First-principles data

We ran r2SCAN on Rb6(AsF6)F6 (R-3) and found that its E_form is -2.58 eV per atom.

When Hf2MnCo5B2 (P4/mbm) is calculated with r2SCAN, the E_form is -0.48 eV per atom.

When Co2CrGa (P4/mmm) is calculated with r2SCAN, the E_form is -0.03 eV per atom.

When filled skutterudite GdFe4P12 is calculated with r2SCAN, the E_form is -0.54 eV per atom.

We ran r²SCAN+U on SrMg30NiO32 (P4/mmm) and found that its E_form is -2.95 eV per atom.

We ran r²SCAN+rVV10 on ScIBr2 (C2/m) and found that its E_form is -1.78 eV per atom.

When PdV4S8 (P63/mmc) is calculated with r2SCAN, the E_form is -0.97 eV per atom.

When YFeCoSi2 (I-4m2) is calculated with r2SCAN, the E_form is -0.65 eV per atom.

We ran r2SCAN on Nb3Te4 (C2/m) and found that its E_form is -0.50 eV per atom.

When TiMnRuRh (F-43m) is calculated with r2SCAN, the E_form is -0.59 eV per atom.

We ran r2SCAN on RbTlPbO3 (P21/m) and found that its E_form is -1.09 eV per atom.

When Sr2NiTeO6 (Fm-3m) is calculated with r²SCAN+U, the E_form is -2.22 eV per atom.